Relaxed structures from a DFT study of NH3 adsorbed on Ru(0001) precovered with 3.9 C2H5 per nm²

They can include metastable forms and reference structures, such as a clean host or a free molecule. Learned potentials proposed many of the starting structures, and made any amorphous part.

A slab (C8H23NRu64), relaxed in rev-vdW-DF2 with the first 32 atoms held:
96
Lattice="10.8425 0 0 -5.4212 9.3898 0 0 0 22.5" pbc="T T F"
Ru 0 1.565 6
Ru 2.711 1.565 6
Ru 5.421 1.565 6
Ru 8.132 1.565 6
Ru -1.355 3.912 6
Ru 1.355 3.912 6
Ru 4.066 3.912 6
Ru 6.777 3.912 6
Ru -2.711 6.26 6
Ru 0 6.26 6
Ru 2.711 6.26 6
Ru 5.421 6.26 6
Ru -4.066 8.607 6
Ru -1.355 8.607 6
Ru 1.355 8.607 6
Ru 4.066 8.607 6
Ru 1.355 0.783 8.138
Ru 4.066 0.783 8.138
Ru 6.777 0.783 8.138
Ru 9.487 0.783 8.138
Ru 0 3.13 8.138
Ru 2.711 3.13 8.138
Ru 5.421 3.13 8.138
Ru 8.132 3.13 8.138
Ru -1.355 5.477 8.138
Ru 1.355 5.477 8.138
Ru 4.066 5.477 8.138
Ru 6.777 5.477 8.138
Ru -2.711 7.825 8.138
Ru 0 7.825 8.138
Ru 2.711 7.825 8.138
Ru 5.421 7.825 8.138
Ru 0.002 1.566 10.249
Ru 2.703 1.571 10.278
Ru 5.426 1.562 10.267
Ru 8.141 1.569 10.267
Ru -1.349 3.913 10.262
Ru 1.364 3.904 10.273
Ru 4.065 3.909 10.278
Ru 6.79 3.909 10.261
Ru 2.724 6.247 10.259
Ru -2.69 6.256 10.274
Ru -0.004 6.26 10.266
Ru 5.421 6.253 10.27
Ru -4.067 8.624 10.271
Ru -1.344 8.606 10.261
Ru 1.348 8.601 10.273
Ru 4.071 8.607 10.266
Ru 4.083 0.811 12.3
Ru 6.807 0.761 12.315
Ru 9.474 0.75 12.305
Ru 2.712 3.109 12.332
Ru -1.351 5.476 12.318
Ru 1.341 5.479 12.306
Ru 6.793 5.495 12.312
Ru -2.726 7.847 12.337
Ru 2.712 7.835 12.305
Ru 5.392 7.832 12.318
Ru 1.372 0.718 12.399
Ru -0.012 3.113 12.374
Ru 5.446 3.135 12.356
Ru 8.069 3.149 12.378
Ru 4.022 5.479 12.391
Ru 0.011 7.828 12.391
H -2.76 8.234 14.241
H 5.851 3.109 14.29
C 6.994 3.296 14.271
C -3.522 9.109 14.267
H 6.905 5.508 14.522
C 3.772 5.596 14.538
C 0.166 7.825 14.546
N -0.117 2.997 14.575
H 5.556 7.819 14.602
H 2.498 0.462 14.824
H -0.933 2.431 14.828
H 2.816 3.651 14.843
H 1.681 5.03 14.781
H 3.583 6.649 14.814
H 1.05 7.217 14.812
H 6.607 0.335 14.859
H 7.334 2.421 14.852
H 0.726 2.549 14.949
H -0.717 7.276 14.92
H 4.837 0.456 14.98
H -0.214 3.926 14.996
H 4.75 5.328 14.964
C 7.234 4.584 15.062
C 2.684 4.716 15.134
C -4.686 8.6 15.122
C 0.278 9.193 15.207
H -2.537 4.735 15.265
H 0.029 0.016 15.374
H 6.689 4.597 16.025
H -4.336 8.133 16.063
H 2.665 4.757 16.242
H 0.356 9.119 16.311

A slab (C8H23NRu64), relaxed in rev-vdW-DF2 with the first 32 atoms held:
96
Lattice="10.8425 0 0 -5.4212 9.3898 0 0 0 22.5" pbc="T T F"
Ru 0 1.565 6
Ru 2.711 1.565 6
Ru 5.421 1.565 6
Ru 8.132 1.565 6
Ru -1.355 3.912 6
Ru 1.355 3.912 6
Ru 4.066 3.912 6
Ru 6.777 3.912 6
Ru -2.711 6.26 6
Ru 0 6.26 6
Ru 2.711 6.26 6
Ru 5.421 6.26 6
Ru -4.066 8.607 6
Ru -1.355 8.607 6
Ru 1.355 8.607 6
Ru 4.066 8.607 6
Ru 1.355 0.783 8.138
Ru 4.066 0.783 8.138
Ru 6.777 0.783 8.138
Ru 9.487 0.783 8.138
Ru 0 3.13 8.138
Ru 2.711 3.13 8.138
Ru 5.421 3.13 8.138
Ru 8.132 3.13 8.138
Ru -1.355 5.477 8.138
Ru 1.355 5.477 8.138
Ru 4.066 5.477 8.138
Ru 6.777 5.477 8.138
Ru -2.711 7.825 8.138
Ru 0 7.825 8.138
Ru 2.711 7.825 8.138
Ru 5.421 7.825 8.138
Ru 5.446 6.245 10.24
Ru 0.011 1.565 10.254
Ru 2.707 1.568 10.27
Ru 5.423 1.553 10.273
Ru 8.15 1.564 10.272
Ru -1.359 3.892 10.28
Ru 1.35 3.91 10.255
Ru 4.053 3.904 10.27
Ru 6.792 3.901 10.273
Ru -2.721 6.242 10.255
Ru 2.692 6.25 10.28
Ru 0.018 6.26 10.266
Ru -4.064 8.615 10.278
Ru -1.333 8.597 10.277
Ru 1.36 8.602 10.25
Ru 4.08 8.613 10.274
Ru 1.343 0.768 12.31
Ru 4.039 0.768 12.318
Ru 6.77 0.791 12.31
Ru 5.395 3.122 12.339
Ru 8.115 3.134 12.323
Ru -1.362 5.476 12.331
Ru 1.376 5.464 12.324
Ru 4.068 5.494 12.317
Ru -2.691 7.846 12.328
Ru 2.697 7.84 12.341
Ru 5.459 7.815 12.328
Ru 9.439 0.73 12.392
Ru -0.001 3.105 12.369
Ru 2.767 3.111 12.386
Ru 6.731 5.469 12.379
Ru -0.042 7.748 12.377
C 5.575 6.154 14.086
C -1.202 7.055 14.084
H 4.481 5.793 14.214
H -1.492 5.93 14.192
H 5.454 7.294 14.229
C 3.876 2.895 14.257
H 5.006 3.141 14.269
H -2.225 7.559 14.259
H 2.889 8.175 14.28
C 3.242 9.277 14.253
H 4.079 0.692 14.5
H 6.647 0.809 14.483
N 0.014 3.113 14.579
H 3.483 3.755 14.831
H 4.184 9.199 14.828
H 0.207 2.168 14.924
H -0.9 3.42 14.928
H 0.74 3.753 14.918
C 7.618 0.686 15.032
C 3.725 1.599 15.053
H 7.968 1.707 15.245
H 2.672 1.398 15.303
H 0.56 6.791 15.341
H 6.368 4.611 15.418
C 6.261 5.704 15.391
C -0.4 7.33 15.37
H 7.268 6.139 15.468
H -0.172 8.399 15.475
H 7.342 0.196 15.986
H 4.317 1.611 15.99
H 5.685 6.021 16.281
H -0.957 7.014 16.272

A slab (C8H23NRu64), relaxed in rev-vdW-DF2 with the first 32 atoms held:
96
Lattice="10.8425 0 0 -5.4212 9.3898 0 0 0 22.5" pbc="T T F"
Ru 0 1.565 6
Ru 2.711 1.565 6
Ru 5.421 1.565 6
Ru 8.132 1.565 6
Ru -1.355 3.912 6
Ru 1.355 3.912 6
Ru 4.066 3.912 6
Ru 6.777 3.912 6
Ru -2.711 6.26 6
Ru 0 6.26 6
Ru 2.711 6.26 6
Ru 5.421 6.26 6
Ru -4.066 8.607 6
Ru -1.355 8.607 6
Ru 1.355 8.607 6
Ru 4.066 8.607 6
Ru 1.355 0.783 8.138
Ru 4.066 0.783 8.138
Ru 6.777 0.783 8.138
Ru 9.487 0.783 8.138
Ru 0 3.13 8.138
Ru 2.711 3.13 8.138
Ru 5.421 3.13 8.138
Ru 8.132 3.13 8.138
Ru -1.355 5.477 8.138
Ru 1.355 5.477 8.138
Ru 4.066 5.477 8.138
Ru 6.777 5.477 8.138
Ru -2.711 7.825 8.138
Ru 0 7.825 8.138
Ru 2.711 7.825 8.138
Ru 5.421 7.825 8.138
Ru -1.354 8.602 10.239
Ru -0.002 1.567 10.271
Ru 2.716 1.573 10.279
Ru 5.43 1.558 10.269
Ru 8.142 1.565 10.255
Ru -1.354 3.898 10.275
Ru 1.362 3.907 10.268
Ru 4.066 3.92 10.268
Ru 6.793 3.896 10.259
Ru 2.723 6.25 10.26
Ru -2.7 6.272 10.259
Ru 0.002 6.268 10.286
Ru 5.409 6.263 10.263
Ru -4.07 8.599 10.275
Ru 1.341 8.606 10.266
Ru 4.085 8.591 10.282
Ru 4.074 0.782 12.313
Ru 6.782 0.833 12.325
Ru 9.452 0.8 12.307
Ru 2.744 3.119 12.323
Ru 5.397 3.096 12.306
Ru -1.337 5.488 12.329
Ru 1.363 5.457 12.297
Ru 6.784 5.477 12.305
Ru -2.64 7.846 12.305
Ru 2.677 7.84 12.333
Ru 1.373 0.741 12.355
Ru 0.015 3.131 12.383
Ru 8.105 3.214 12.388
Ru 4.065 5.464 12.39
Ru 0.053 7.856 12.411
Ru 5.458 7.892 12.38
C 7.952 4.495 14.139
H 7.168 5.353 14.19
H 2.324 7.693 14.246
H 1.26 0.365 14.27
C 1.183 7.893 14.266
C -4.905 8.864 14.268
H -1.948 5.089 14.369
C 4.165 5.336 14.546
H 9.454 0.546 14.638
N 0.083 3.105 14.584
H 6.766 0.672 14.655
H 5.112 4.845 14.815
H 0.834 6.988 14.796
H -4.282 8.107 14.781
H 0.996 2.763 14.897
H 2.968 3.553 14.895
H 4.238 6.374 14.909
H -0.644 2.502 14.974
H -0.043 4.052 14.955
H 2.044 5.081 15.008
C 0.98 9.13 15.143
C 3.018 4.61 15.234
C 4.764 9.274 15.16
H 6.597 3.231 15.285
C 7.608 3.655 15.384
H -0.087 9.29 15.356
H 8.286 2.798 15.512
H 4.185 8.392 15.473
H 10.515 0.409 16.079
H 1.526 9.049 16.104
H 7.642 4.259 16.309
H 3.134 4.593 16.337

A slab (C8H23NRu64), relaxed in rev-vdW-DF2 with the first 32 atoms held:
96
Lattice="10.8425 0 0 -5.4212 9.3898 0 0 0 22.5" pbc="T T F"
Ru 0 1.565 6
Ru 2.711 1.565 6
Ru 5.421 1.565 6
Ru 8.132 1.565 6
Ru -1.355 3.912 6
Ru 1.355 3.912 6
Ru 4.066 3.912 6
Ru 6.777 3.912 6
Ru -2.711 6.26 6
Ru 0 6.26 6
Ru 2.711 6.26 6
Ru 5.421 6.26 6
Ru -4.066 8.607 6
Ru -1.355 8.607 6
Ru 1.355 8.607 6
Ru 4.066 8.607 6
Ru 1.355 0.783 8.138
Ru 4.066 0.783 8.138
Ru 6.777 0.783 8.138
Ru 9.487 0.783 8.138
Ru 0 3.13 8.138
Ru 2.711 3.13 8.138
Ru 5.421 3.13 8.138
Ru 8.132 3.13 8.138
Ru -1.355 5.477 8.138
Ru 1.355 5.477 8.138
Ru 4.066 5.477 8.138
Ru 6.777 5.477 8.138
Ru -2.711 7.825 8.138
Ru 0 7.825 8.138
Ru 2.711 7.825 8.138
Ru 5.421 7.825 8.138
Ru 2.703 1.55 10.237
Ru 2.712 6.263 10.249
Ru 0.011 1.554 10.257
Ru 5.435 1.552 10.288
Ru 8.136 1.575 10.263
Ru -1.357 3.908 10.253
Ru 1.361 3.915 10.267
Ru 4.057 3.924 10.275
Ru 6.794 3.901 10.266
Ru -2.704 6.25 10.271
Ru 0.013 6.265 10.272
Ru 5.415 6.262 10.267
Ru -4.07 8.592 10.273
Ru -1.337 8.596 10.275
Ru 1.363 8.602 10.281
Ru 4.077 8.592 10.277
Ru 4.045 0.796 12.319
Ru 9.545 0.775 12.309
Ru -0.016 3.135 12.303
Ru 2.653 3.115 12.331
Ru 5.391 3.168 12.312
Ru -1.327 5.418 12.319
Ru 1.354 5.45 12.304
Ru 6.783 5.487 12.313
Ru -2.686 7.81 12.344
Ru 5.433 7.837 12.326
Ru 1.379 0.783 12.39
Ru 6.814 0.793 12.355
Ru 8.126 3.049 12.398
Ru 4.111 5.442 12.382
Ru -0.064 7.775 12.383
Ru 2.719 7.795 12.377
C 2.565 1.463 14.079
H 3.661 1.089 14.2
H 2.695 2.602 14.227
H 6.911 1.185 14.274
C 7.647 2.086 14.284
H 5.108 3.499 14.276
C 4.838 4.616 14.262
C -1.171 7.574 14.26
H -2.303 7.817 14.268
H 6.908 5.436 14.454
H 9.52 0.95 14.632
H -1.379 5.376 14.565
N 2.67 7.724 14.588
H 7.039 2.823 14.833
H 3.901 4.59 14.849
H -0.785 8.447 14.821
H 2.657 6.74 14.873
H 1.826 8.184 14.941
C 5.938 5.36 15.019
H 3.497 8.176 14.989
C 8.842 1.67 15.146
C -1.018 6.296 15.088
H 5.642 6.395 15.245
H 0.037 6.098 15.332
C 1.882 1.024 15.389
H -1.376 2.546 15.381
H -3.698 9.326 15.404
H 0.901 1.508 15.48
H 6.218 4.855 15.965
H -1.597 6.343 16.032
H 8.53 1.2 16.101
H 2.488 1.301 16.272

A slab (C8H23NRu64), relaxed in rev-vdW-DF2 with the first 32 atoms held:
96
Lattice="10.8425 0 0 -5.4212 9.3898 0 0 0 22.5" pbc="T T F"
Ru 0 1.565 6
Ru 2.711 1.565 6
Ru 5.421 1.565 6
Ru 8.132 1.565 6
Ru -1.355 3.912 6
Ru 1.355 3.912 6
Ru 4.066 3.912 6
Ru 6.777 3.912 6
Ru -2.711 6.26 6
Ru 0 6.26 6
Ru 2.711 6.26 6
Ru 5.421 6.26 6
Ru -4.066 8.607 6
Ru -1.355 8.607 6
Ru 1.355 8.607 6
Ru 4.066 8.607 6
Ru 1.355 0.783 8.138
Ru 4.066 0.783 8.138
Ru 6.777 0.783 8.138
Ru 9.487 0.783 8.138
Ru 0 3.13 8.138
Ru 2.711 3.13 8.138
Ru 5.421 3.13 8.138
Ru 8.132 3.13 8.138
Ru -1.355 5.477 8.138
Ru 1.355 5.477 8.138
Ru 4.066 5.477 8.138
Ru 6.777 5.477 8.138
Ru -2.711 7.825 8.138
Ru 0 7.825 8.138
Ru 2.711 7.825 8.138
Ru 5.421 7.825 8.138
Ru -0.005 6.251 10.248
Ru 0.003 1.566 10.271
Ru 2.706 1.58 10.294
Ru 5.423 1.563 10.27
Ru 8.137 1.581 10.283
Ru -1.35 3.911 10.26
Ru 1.369 3.904 10.271
Ru 4.062 3.909 10.282
Ru 6.797 3.901 10.265
Ru -2.694 6.26 10.266
Ru 2.722 6.253 10.26
Ru 5.419 6.253 10.254
Ru -4.07 8.608 10.268
Ru -1.344 8.602 10.266
Ru 1.346 8.597 10.267
Ru 4.077 8.592 10.26
Ru 6.774 0.725 12.328
Ru 4.039 0.796 12.316
Ru 9.459 0.774 12.306
Ru 2.703 3.136 12.338
Ru -1.354 5.52 12.315
Ru 1.345 5.508 12.303
Ru 6.798 5.522 12.308
Ru -2.678 7.804 12.302
Ru 2.723 7.804 12.291
Ru 1.356 0.753 12.364
Ru -0.013 3.149 12.377
Ru 5.441 3.145 12.35
Ru 8.064 3.169 12.382
Ru 4.04 5.483 12.389
Ru 0.012 7.87 12.41
Ru 5.448 7.893 12.376
H 1.193 0.371 14.293
H 6.672 0.352 14.272
H 5.894 3.091 14.298
C 7.034 3.283 14.293
C -5.019 8.915 14.266
C 0.48 8.885 14.277
H 9.382 0.733 14.488
C 3.9 5.536 14.545
H 4.12 0.767 14.61
N -0.104 3.187 14.577
H 6.898 5.482 14.58
H 1.731 5.407 14.769
H -4.479 8.133 14.83
H 1.053 8.105 14.812
H 7.378 2.404 14.87
H -1.025 2.876 14.896
H 2.584 3.838 14.908
H 0.045 4.148 14.897
H 4.789 5.023 14.935
H 3.983 6.591 14.85
H 0.617 2.591 14.994
C 10.03 0.013 15.055
C 7.262 4.564 15.1
C -0.702 9.364 15.12
C 2.654 4.916 15.155
H -2.508 4.742 15.279
H -1.395 8.536 15.331
H 3.945 8.565 15.318
H 10.31 0.531 15.994
H 5.047 0.42 16.08
H 6.743 4.546 16.078
H 2.631 5.009 16.261
